Simulation summary

compound & system & theory & shortest bond from adsorbate Ge to surface O [angstrom] & minimum H-bond length, surface O-H···F (H···acceptor distance) [angstrom] & largest change in d(Ge–F) from the free to the adsorbed molecule [angstrom] \\
\hline
GeF$_{4}$ bound to hydroxylated α-Al$_{2}$O$_{3}$(0001), areal density of bridging OH 15.3/nm² & associative (non-dissociative) adsorption at 0.73 nm⁻² & r²SCAN+rVV10 & 1.83 & 1.79 & 0.102 \\